Calculated properties

- ordered SnS1.75Se0.25 (space group Cm), uniaxially strained by -2% along [001]: PET-OMat-S+D3(BJ) (machine-learned potential) strain energy Es 3.268 meV/atom, axial stress under uniaxial loading (tensile positive) -2.239 GPa
- ordered MgS0.5Se0.5 (space group P-4m2), uniaxially strained by +1.6% along [001]: PBEsol strain energy Es 0.491 meV/atom, axial stress under uniaxial loading (tensile positive) 0.428 GPa
- ordered In0.375Al0.625Sb (space group Cm), +3% equibiaxial strain in (010), other strain components zero: PBEsol (remark: doubtful) strain energy Es 19.16 meV/atom
- hafnium zirconium niobium nitride (HfZrNbN3) (space group I4mm), +3% equibiaxial strain in (001), other strain components zero: PET-MAD-S 1.6 (machine-learned potential) strain energy Es 36.25 meV/atom, average in-plane stress (tensile positive) 15.47 GPa
- calcium magnesium antimonide (CaMg2Sb2) (space group P-3m1), (0001) in-plane biaxial strain of +1.5%: MS2 strain energy Es 3.578 meV/atom, average in-plane stress (tensile positive) 1.361 GPa
- ordered Sn0.2Ge0.2Si0.6 (space group R3m), +2% equibiaxial strain in (0001), other strain components zero: GFN1-xTB (tight binding) strain energy Es 8.237 meV/atom, average in-plane stress (tensile positive) 2.646 GPa
- B2AlP2As (space group P3m1), uniaxially strained by -1.2% along [0001]: PET-MAD-S 1.6 (machine-learned potential) strain energy Es 2.005 meV/atom, axial stress under uniaxial loading (tensile positive) -3.541 GPa
- La2YLuO6 (space group Pm), +3% uniaxial strain along [100], other dimensions held: PBE strain energy Es 5.264 meV/atom, axial stress under uniaxial loading (tensile positive) 3.973 GPa
- BaAlBO3F2 (space group P-62c), (0001) in-plane biaxial strain of -1%: PET-OMAD-S (machine-learned potential) strain energy Es 1.477 meV/atom, average in-plane stress (tensile positive) -2.034 GPa
- niobium diselenide, free-standing 2D crystal, -1.5% in-plane biaxial strain: MACE-MPA-0 (machine-learned potential) strain energy Es 4.508 meV/atom, mean in-plane 2D stress (positive = tensile) -1.390 N/m
- GeSi2N4 (space group Cc), (001) in-plane biaxial strain of -0.75%: GFN1-xTB (tight binding) strain energy Es 1.343 meV/atom, average in-plane stress (tensile positive) -2.670 GPa
- ordered In0.5Al0.5Sb (space group I-42d), (001) in-plane biaxial strain of +3%: PBEsol strain energy Es 11.46 meV/atom, average in-plane stress (tensile positive) 1.867 GPa
- Fe2Ni3 (space group P-3m1), -3% biaxial strain in the (0001) plane: PET-OMat-S (machine-learned potential) strain energy Es 9.918 meV/atom, average in-plane stress (tensile positive) -7.315 GPa
- PbSiAs2 (space group R3m), +1.5% equibiaxial strain in (0001), other strain components zero: PBE+D3(BJ) strain energy Es 2.235 meV/atom, average in-plane stress (tensile positive) 0.831 GPa
- ordered SrBr1.5I0.5 (space group P-6m2), (10-10) in-plane biaxial strain of +2.25%: PET-OMAD-S+D3(BJ) (machine-learned potential) strain energy Es 5.486 meV/atom, average in-plane stress (tensile positive) 0.876 GPa
- indium scandium oxide (In3ScO6) (space group R3), +4.5% [1-100]/[11-20] shear strain: PBE strain energy Es 5.304 meV/atom, shear stress 2.928 GPa